Calculated properties

amorphous SiO2 film surface with an areal OH density of 4.1/nm², reaction O-H* + MoO2Cl2 → O-MoO2Cl* + HCl at a full inhibitor layer of phenol (bound by phenol + OH* → C6H5O* + H2O; 4.1 per nm²), less one molecule per cell,, 1.45 nm² surface unit cell
functional: r²SCAN+rVV10
remark: one patch of a glass that a learned potential made; the slab has a lower form
net Bader charge of the reacting O atom at the TS: -1.44 e
net Bader charge of the reacting H atom at the TS: 0.46 e
net Bader charge of the reacting Mo atom at the TS: 2.54 e
net Bader charge of the reacting Cl atom at the TS: -0.43 e